Calculated properties

formula, system, theory, remark, result
F in place of one Si atom in the top plane of the Si/Ti-terminated C54-TiSi2(131) surface, "lattice parameters a < b < c, F moves off the lattice site on relaxation", RPBE on rescaled rev-vdW-DF2 geometries, the same calculation in rev-vdW-DF2 missed its lab check on pure metals, "substitution energy ΔE_sub (F source: HF gas minus 0.5 H₂, Si sink: solid Si) -1.35 eV; seg. energy (ref. like site at depth 4.6 Å, negative favors this site) -3.59 eV"
I in place of one N atom 2.4 Å below the N-terminated ε-TaN(10-11) surface, -, BEEF-vdW on rescaled rev-vdW-DF2 geometries, "the same calculation in rev-vdW-DF2 missed its lab check on pure metals; metastable, as the impurity lies over 1 eV lower away from the site", "substitution energy (I taken from gaseous HI minus ½ H2, N returned to gaseous NH3 minus 3/2 H2) 10.01 eV; seg. energy (ref. like site at depth 4.8 Å, negative favors this site) -0.50 eV"